First-principles data

Sn3Ge8Si (Pmm2), neutral Sn vacancy (next to 2 Si and 2 Sn), 24-atom cell
functional: r2SCAN meta-GGA
average displacement of first-nearest-neighbor atoms away from the defect site: -0.622 Å
maximum atomic displacement in the host lattice: 2.259 Å

Hf5IrGa2 (Fmmm), Vac_Hf (q = 0) (6-fold site), supercell size: 32 atoms
functional: r2SCAN meta-GGA
average displacement of first-nearest-neighbor atoms away from the defect site: -0.013 Å
maximum atomic displacement in the host lattice: 0.483 Å

Mg3Y3Au2Ga (P-62m), Vac_Y (q = 0), supercell size: 27 atoms
functional: r2SCAN meta-GGA
average displacement of first-nearest-neighbor atoms away from the defect site: -0.054 Å
maximum atomic displacement in the host lattice: 0.445 Å

LaMnIn5 (P4/mmm), neutral In vacancy (11-fold site), 28-atom cell
functional: r2SCAN meta-GGA
average displacement of first-nearest-neighbor atoms away from the defect site: -0.047 Å
maximum atomic displacement in the host lattice: 0.152 Å

YRhF6 (R-3), neutral Rh vacancy, 32-atom cell
functional: r2SCAN meta-GGA
average displacement of first-nearest-neighbor atoms away from the defect site: 0.519 Å
maximum atomic displacement in the host lattice: 0.977 Å

BiSbTe (Pnma), Vac_Bi (q = 0), supercell size: 24 atoms
functional: r2SCAN meta-GGA
average displacement of first-nearest-neighbor atoms away from the defect site: 0.012 Å
maximum atomic displacement in the host lattice: 0.779 Å

HgZn4S2Te3 (Cm), Vac_S (q = 0) (next to 4 Zn), supercell size: 30 atoms
functional: HSE06 hybrid DFT
average displacement of first-nearest-neighbor atoms away from the defect site: 0.007 Å
maximum atomic displacement in the host lattice: 0.676 Å

Cd5STe4 (I-4m2), Vac_Te (q = 0) (site 2 of 2), supercell size: 30 atoms
functional: r2SCAN meta-GGA
average displacement of first-nearest-neighbor atoms away from the defect site: -0.423 Å
maximum atomic displacement in the host lattice: 0.947 Å

Ti9In3O2 (P-3m1), Vac_O (q = 0), supercell size: 28 atoms
functional: r2SCAN meta-GGA
average displacement of first-nearest-neighbor atoms away from the defect site: -0.084 Å
maximum atomic displacement in the host lattice: 0.102 Å

ScHfPt6 (P4/mmm), Hf_Sc (q = 0), supercell size: 32 atoms
functional: r2SCAN meta-GGA
average displacement of first-nearest-neighbor atoms away from the defect site: -0.005 Å
maximum atomic displacement in the host lattice: 0.013 Å

RuGaF6 (R-3), Vac_Ru (q = 0), supercell size: 32 atoms
functional: r2SCAN meta-GGA
average displacement of first-nearest-neighbor atoms away from the defect site: 0.251 Å
maximum atomic displacement in the host lattice: 0.252 Å

Li2PbGeSe4 (I-42m), Se_Pb (q = 0), supercell size: 32 atoms
functional: GGA-PBEsol
average displacement of first-nearest-neighbor atoms away from the defect site: -0.001 Å
maximum atomic displacement in the host lattice: 0.275 Å

Co4NiVS8 (R3m), Ni_S (q = 0) (next to 4 Co), supercell size: 28 atoms
functional: GGA-PBEsol
average displacement of first-nearest-neighbor atoms away from the defect site: 0.060 Å
maximum atomic displacement in the host lattice: 0.075 Å

ZrAuIn (P6_3/mmc), Zr_Au (q = 0), supercell size: 36 atoms
functional: r2SCAN meta-GGA
average displacement of first-nearest-neighbor atoms away from the defect site: -0.004 Å
maximum atomic displacement in the host lattice: 0.166 Å

Hf3Ti7Ga3Sb3 (P-62m), Vac_Sb (q = 0), supercell size: 32 atoms
functional: r2SCAN meta-GGA
average displacement of first-nearest-neighbor atoms away from the defect site: -0.081 Å
maximum atomic displacement in the host lattice: 0.165 Å

Ba8RhAu4 (R-3m), neutral Ba vacancy (3-fold site), 26-atom cell
functional: r2SCAN meta-GGA
average displacement of first-nearest-neighbor atoms away from the defect site: -0.113 Å
maximum atomic displacement in the host lattice: 0.134 Å

CeNiB4 (I4/mmm), Ni_B (q = 0) (3-fold site), supercell size: 24 atoms
functional: r2SCAN meta-GGA
average displacement of first-nearest-neighbor atoms away from the defect site: 0.135 Å
maximum atomic displacement in the host lattice: 0.297 Å

Ru2Rh (P-3m1), Ru_Rh (q = 0), supercell size: 54 atoms
functional: r2SCAN meta-GGA
average displacement of first-nearest-neighbor atoms away from the defect site: -0.015 Å
maximum atomic displacement in the host lattice: 0.017 Å

Nb2In (I4/mmm), Vac_Nb (q = 0), supercell size: 27 atoms
functional: r2SCAN meta-GGA
remark: doubtful: the result may have an error that comes from the set-up or the analysis
average displacement of first-nearest-neighbor atoms away from the defect site: -0.017 Å

CsRbCa2Bi2 (P4mm), Vac_Bi (q = 0) (site 1 of 2), supercell size: 24 atoms
functional: r2SCAN meta-GGA
average displacement of first-nearest-neighbor atoms away from the defect site: -0.065 Å
maximum atomic displacement in the host lattice: 0.203 Å

Nb2Ru2Au (P4/mbm), Nb_Au (q = 0), supercell size: 30 atoms
functional: r2SCAN meta-GGA
average displacement of first-nearest-neighbor atoms away from the defect site: 0.005 Å
maximum atomic displacement in the host lattice: 0.169 Å

InAl5As5Sb (Cm), neutral As vacancy (site 2 of 5), 36-atom cell
functional: r2SCAN meta-GGA
average displacement of first-nearest-neighbor atoms away from the defect site: -0.232 Å
maximum atomic displacement in the host lattice: 0.952 Å

YScSb2 (P-3m1), neutral Y vacancy, 36-atom cell
functional: r2SCAN meta-GGA
average displacement of first-nearest-neighbor atoms away from the defect site: 0.031 Å
maximum atomic displacement in the host lattice: 0.060 Å

Hf2Zr4TiN7 (Cm), Vac_N (q = 0) (site 6 of 7), supercell size: 42 atoms
functional: r2SCAN meta-GGA
average displacement of first-nearest-neighbor atoms away from the defect site: 0.034 Å
maximum atomic displacement in the host lattice: 0.052 Å